{"formula": "In4GaAl3Te8I4Br4", "sg": "P3m1", "xc": "r2SCAN+rVV10 with independent particles and HSE06's gap, where absorption reaches 1 per μm", "remark": "0.63 eV above the gap", "photon energy at which the absorption coefficient reaches 1 μm⁻¹ [eV]": 2.32}
{"formula": "Rb2 Te2", "sg": "Pbam, orthorhombic", "xc": "r2SCAN+rVV10 with independent particles and HSE06's gap, where absorption reaches 1 per μm", "remark": "by direct transitions alone, 0.46 eV above the indirect gap", "photon energy at which the absorption coefficient reaches 1 μm⁻¹ [eV]": 1.45}
{"formula": "Ag2 K2 S4 U1", "sg": "C2/m, monoclinic", "xc": "r2SCAN with independent particles and HSE06's gap, where absorption reaches 1 per μm", "remark": "by direct transitions alone, 0.46 eV above the indirect gap", "photon energy at which the absorption coefficient reaches 1 μm⁻¹ [eV]": 2.71}
{"formula": "Ga2 Se5", "sg": "I4/m, tetragonal", "xc": "r2SCAN with independent particles and HSE06's gap, where absorption reaches 1 per μm", "remark": "by direct transitions alone, 0.12 eV above the indirect gap", "photon energy at which the absorption coefficient reaches 1 μm⁻¹ [eV]": 2.31}
{"formula": "Cr3Rh2O12", "sg": "P21/c", "xc": "r2SCAN+U with independent particles and r2SCAN+U's gap, where absorption reaches 1 per μm", "remark": "by direct transitions alone, 0.12 eV above the indirect gap", "photon energy at which the absorption coefficient reaches 1 μm⁻¹ [eV]": 1.06}
{"formula": "2H β-gallium monoselenide", "xc": "r2SCAN with independent particles and HSE06's gap, where absorption reaches 1 per μm", "remark": "by direct transitions alone, 0.30 eV above the indirect gap", "photon energy at which the absorption coefficient reaches 1 μm⁻¹ [eV]": 2.06}
{"formula": "Ba2AuO3", "sg": "C2/m", "xc": "r2SCAN with independent particles and HSE06's gap, where absorption reaches 1 per μm", "remark": "by direct transitions alone, 0.36 eV above the indirect gap", "photon energy at which the absorption coefficient reaches 1 μm⁻¹ [eV]": 2.85}
{"formula": "Li2 S3 Se1 V2", "sg": "Pmc21, orthorhombic", "xc": "r2SCAN+rVV10 with independent particles and HSE06's gap, where absorption reaches 1 per μm", "remark": "by direct transitions alone, 0.03 eV above the indirect gap", "photon energy at which the absorption coefficient reaches 1 μm⁻¹ [eV]": 1.44}
{"formula": "Cl2 P6 Se1 Si1", "sg": "P21/c, monoclinic", "case": "gap: HSE06, wavelength: 589, thickness: 500", "xc": "r2SCAN with independent particles and HSE06's gap, where absorption reaches 1 per μm", "photon energy at which the absorption coefficient reaches 1 μm⁻¹ [eV]": 0.91}
{"formula": "Cd1 La1 O4 Sc1", "sg": "Pnma, orthorhombic", "xc": "an independent-particle absorption spectrum (r2SCAN, shifted to HSE06's gap)", "remark": "by direct transitions alone, 0.17 eV above the indirect gap", "photon energy at which the absorption coefficient reaches 1 μm⁻¹ [eV]": 4.78}
{"formula": "Ca10 Li2 S18 Si4 Sr5", "sg": "R-3m, rhombohedral", "xc": "r2SCAN+rVV10 with independent particles and HSE06's gap, where absorption reaches 1 per μm", "photon energy at which the absorption coefficient reaches 1 μm⁻¹ [eV]": 1.48}
{"formula": "Cu1 S1 Sb1 Te1", "sg": "P3m1, trigonal", "xc": "r2SCAN with independent particles and HSE06's gap, where absorption reaches 1 per μm", "remark": "by direct transitions alone, 0.14 eV above the indirect gap", "photon energy at which the absorption coefficient reaches 1 μm⁻¹ [eV]": 1.38}
{"formula": "Ga1 N3", "sg": "C2/c, monoclinic", "xc": "r2SCAN with independent particles and HSE06's gap, where absorption reaches 1 per μm", "remark": "by direct transitions alone, 0.63 eV above the indirect gap", "photon energy at which the absorption coefficient reaches 1 μm⁻¹ [eV]": 2.83}
{"formula": "LaMoO3", "sg": "Pnma", "xc": "r2SCAN+U with independent particles and r2SCAN+U's gap, where absorption reaches 1 per μm", "remark": "0.31 eV above the gap", "photon energy at which the absorption coefficient reaches 1 μm⁻¹ [eV]": 3.30}
{"formula": "Ti2O3 (dititanium trioxide)", "sg": "Fddd, orthorhombic", "xc": "r2SCAN+U with independent particles and r2SCAN+U's gap, where absorption reaches 1 per μm", "photon energy at which the absorption coefficient reaches 1 μm⁻¹ [eV]": 0.46}
{"formula": "LaTcO5", "sg": "P4/nmm", "xc": "r2SCAN with independent particles and HSE06's gap, where absorption reaches 1 per μm", "remark": "by direct transitions alone, 0.12 eV above the indirect gap", "photon energy at which the absorption coefficient reaches 1 μm⁻¹ [eV]": 3.22}
{"formula": "Cs6Lu8O12(O2)3", "sg": "P-1", "case": "gap: HSE06, wavelength: 589, thickness: 500", "xc": "r2SCAN with independent particles and HSE06's gap, where absorption reaches 1 per μm", "remark": "0.31 eV above the gap", "photon energy at which the absorption coefficient reaches 1 μm⁻¹ [eV]": 3.63}
{"formula": "Ga2 Ge1 Te4", "sg": "I4, tetragonal", "xc": "an independent-particle absorption spectrum (r2SCAN+rVV10, shifted to HSE06's gap)", "remark": "by direct transitions alone, 0.57 eV above the indirect gap", "photon energy at which the absorption coefficient reaches 1 μm⁻¹ [eV]": 1.57}
{"formula": "Ca2 La2 Nb1 O12 Ta1 V2", "sg": "Pc, monoclinic", "case": "gap: own, wavelength: 589, thickness: 30", "xc": "r2SCAN+U with independent particles and r2SCAN+U's gap, where absorption reaches 1 per μm", "remark": "by direct transitions alone, 0.21 eV above the indirect gap", "photon energy at which the absorption coefficient reaches 1 μm⁻¹ [eV]": 1.35}
{"formula": "hematite (diiron trioxide)", "case": "gap: own, wavelength: 193, thickness: 500", "xc": "r2SCAN+U with independent particles and r2SCAN+U's gap, where absorption reaches 1 per μm", "remark": "by direct transitions alone, 0.04 eV above the indirect gap", "photon energy at which the absorption coefficient reaches 1 μm⁻¹ [eV]": 2.48}
{"formula": "LiVWS4", "sg": "Pmma", "xc": "r2SCAN+rVV10 with independent particles and HSE06's gap, where absorption reaches 1 per μm", "remark": "by direct transitions alone, 0.33 eV above the indirect gap", "photon energy at which the absorption coefficient reaches 1 μm⁻¹ [eV]": 1.52}
{"formula": "Dy9S8F11", "sg": "Imm2", "xc": "r2SCAN+rVV10 with independent particles and HSE06's gap, where absorption reaches 1 per μm", "remark": "0.46 eV above the gap", "photon energy at which the absorption coefficient reaches 1 μm⁻¹ [eV]": 2.64}
{"formula": "As11 Si2", "sg": "P2/m, monoclinic", "case": "gap: HSE06, wavelength: 589, thickness: 500", "xc": "r2SCAN with independent particles and HSE06's gap, where absorption reaches 1 per μm", "photon energy at which the absorption coefficient reaches 1 μm⁻¹ [eV]": 0.81}
{"formula": "GaAlTe5", "sg": "I-4", "xc": "an independent-particle absorption spectrum (r2SCAN+rVV10, shifted to HSE06's gap)", "remark": "by direct transitions alone, 0.20 eV above the indirect gap", "photon energy at which the absorption coefficient reaches 1 μm⁻¹ [eV]": 1.97}